First-principles data

1. orthorhombic KNaS (Pnma, #62), V(S) center: HSE06 (remark: further charges may be stable) (+2/+1) thermodynamic transition level above the valence band edge 1.40 eV, (+2/+1) thermodynamic transition level below the conduction band edge 2.21 eV, (+1/0) thermodynamic transition level above the valence band edge 2.58 eV, donor ionization energy (+1/0) 1.04 eV
2. monoclinic Cl6DyNa3 (P21/c, #14), Hf(Dy) center: r2SCAN+rVV10 with HSE06 band edges (remark: further charges may be stable) full width at half maximum of the emission band at 300 K for hole capture at charge 0 0.53 eV
3. monoclinic ordered Hf0.5Zr0.5O2 (Pc, #7), V(Zr) center, an ordered alloy: HSE06 (remark: v_Zr(0) can rearrange into a lower defect; the host may rearrange around v_Zr(0); the host may rearrange around v_Zr(-1); v_Zr can rearrange into a lower defect) acceptor ionization energy (0/−1) 1.53 eV, (0/−1) thermodynamic transition level below the conduction band edge 4.05 eV
4. tetragonal N2TaTi (P4/mmm, #123), V(Ta)^{×} center, Ta-rich: r²SCAN (remark: Another defect let the crystal relax to a form that is 3 meV per atom lower, so the crystal may be unstable, though in a metal so small a gain may come from the sampling of k-points) defect formation energy -0.40 eV
5. (01-12) rhombohedral Hf2Ru3Sb2 surface (R3m, #160), outermost layer a half-occupied layer of Ru, subsurface 2 Sb: r²SCAN WF 4.55 eV
6. (010) orthorhombic AgSrTe3Y surface (Cmcm, #63), outermost layer Sr, subsurface 2 Te: r2SCAN+rVV10 position of filled surface states above the valence band edge 0.15 eV, half the trace of the surface stress tensor (tensile positive) -0.5 N/m
7. C6H12Ga4O18P6 (P-1), (011) surface, ending in half a plane of O over O, P, H, GaHO, half a plane of O and C, from the bulk band edges: r2SCAN+rVV10 E_vac − E_CBM 5.03 eV
8. (001) monoclinic LaSe6Y3 surface (P21/m, #11), outermost layer Se, subsurface YSe: r2SCAN+rVV10 outward displacement of the outermost Se atoms relative to the slab centre 0.14 Å
9. hexagonal AgBaSb (P63/mmc, #194), Ag(Ba) center, in the growth that favours it most: r2SCAN+rVV10 with HSE06 band edges formation energy with the Fermi level at midgap 0.84 eV
10. orthorhombic N2OSi2 (Cmc21, #36), nearest-neighbor B(Si)–B(Si) pair: HSE06 (−1/−2) thermodynamic transition level above the valence band edge 2.53 eV, (−1/−2) thermodynamic transition level below the conduction band edge 4.07 eV
11. (311) cubic CN7Ta8 surface (Fm-3m, #225), outermost layer N (out of CN3), subsurface a half-occupied layer of Ta, a half-occupied layer of N and 4 Ta: r²SCAN WF 3.82 eV
12. Gd2Ti1.75Sn0.25O7 (Fd-3m, #227), random mixed crystal: r²SCAN ΔHf -3.49 eV per atom